Simulation summary

Within LDA, wurtzite ZnO doped with Ce (4.17% of cation sites), charge-compensated by cation vacancies (4.17% of cation sites) (fully relaxed, single Zn44Ce2O48 SQS) (remark: the same calculation in r2SCAN+rVV10 missed its lab check) is found to have a high-frequency dielectric constant perpendicular to the c axis of 4.95 and an optical dielectric constant along the c-axis of 5.11.